As2BaS6Sr2 [Cc, no. 9], no spin / optB86b-vdW / enthalpy of formation -1.3 eV atom⁻¹
AsIn7P6 [I-4m2, no. 119] / HSE06 with spin-orbit coupling / Eg,dir − Eg (HSE06+SOC) 0.00 eV / HSE06 band gap reduction due to spin-orbit coupling 0.06 eV
Al6CdGa3Hg3Ir8Pd3 [Pmm2, no. 25] / PBEsol / volume 15 Å3/atom
(310) Ac4Si3 surface [I-43d, no. 220] / r²SCAN+rVV10 / E_surf 1.1 J m⁻²
B4GeO7 [P2/c, no. 13] / r2SCAN / total magnetic moment per atom 0.0 Bohr magnetons per atom
AgBeGeNaO4 [Pc, no. 7], substitutional lithium impurity at the beryllium site (Li_Be) / the study of a defect (r²SCAN, against HSE06's band edges, with one trapped carrier's self-interaction removed) / impurity formation energy for a Fermi level at the center of the band gap 0.47 eV
CaMgAl2Si2N6 [P21], (101) surface / r2SCAN / ionization energy 4.7 eV
copper diarsenate (Cu2As2O7) [C2/c, no. 15], (021) face / r²SCAN+U / E_surf 0.6 J m⁻²